DFT results

Task: estimate the PBEsol (partly with r2SCAN force constants) + T-matrix and Boltzmann transport result for N substituting for O in monoclinic hafnia (space group P21/c) (threefold O site, charge +4, 1 unpaired electron, N relaxed off the site, like an interstitial beside a vacancy, no free-carrier scattering, 1e20 defects/cm³, 300 K, relaxation-time approximation) (remark: the same calculation in r2SCAN missed its lab check on dopants that give free carriers; the defect's scattering is probably a little low; leaves out scattering by the defect's spin or reorientation; the host's anharmonic force constants fit less well than usual).
Answer: frequency up to which the spectral thermal conductivity integrates to 50% of κ_lat 2.0 THz and phonon mean free path Λ corresponding to a normalized cumulative thermal conductivity of 50% 37 nm